ScCa₃ [P312]
functional: the learned potential PET-MAD, at its own relaxed structure and not DFT's
equilibrium volume predicted by a machine-learned interatomic potential: 38.18 Å³/atom
formation energy from a machine learning potential at its own optimized geometries: 0.027 eV/atom
formation energy with respect to competing phases, with relaxations and energies from the same ML interatomic potential: 27 meV atom⁻¹

NiHfSi [Pnma]
functional: r²SCAN
shear modulus of elasticity: 115 GPa
modulus of elasticity: 286 GPa

Ir₂BaO₅ [P-1]
functional: r²SCAN
volumetric mass density: 8.20 g/cc
atomization energy per atom: 5.25 eV/atom

Bi₄PoTe₄Se [C2/m]
functional: rev-vdW-DF2
formation energy per atom: -0.22 eV/atom